{"compound": "tetragonal Zr₃Te₂ (001) surface", "space_group": "No. 139", "method": "DFT (r2SCAN)", "r2SCAN Ead(CO) [eV]": -0.55}
{"compound": "hexagonal Ti₃GeN₂ (10-10) surface", "space_group": "No. 194", "method": "DFT (r2SCAN)", "r2SCAN Ead(CO) [eV]": -1.164}
{"compound": "tetragonal TiAuGa₂ (111) surface", "space_group": "No. 123", "method": "DFT (r2SCAN)", "r2SCAN Ead(CO) [eV]": -1.53}
{"compound": "rhombohedral HfZr₂Al₄C₆ (0001) surface", "space_group": "No. 166", "method": "DFT (r2SCAN)", "r2SCAN Ead(CO) [eV]": -0.47}
{"compound": "orthorhombic Mn₃Pt₅ (221) surface", "space_group": "No. 65", "method": "DFT (r2SCAN)", "r2SCAN Ead(CO) [eV]": -1.62, "adsorption energy E_ads of C at the r2SCAN level [eV]": 2.60, "difference in adsorption energy (C minus CO) at the r2SCAN level [eV]": 4.22}
{"compound": "Ti4CN3", "space_group": "I4/mmm", "system": "(001) surface", "method": "DFT (r2SCAN)", "r2SCAN Ead(CO) [eV]": -0.71}
{"compound": "monoclinic Hf₂Ti₂N₃ (31-1) surface", "space_group": "No. 12", "method": "DFT (r2SCAN)", "r2SCAN Ead(CO) [eV]": -2.44}
{"compound": "beta-NbPt₃", "method": "DFT (r2SCAN)", "r2SCAN Ead(CO) [eV]": -1.598}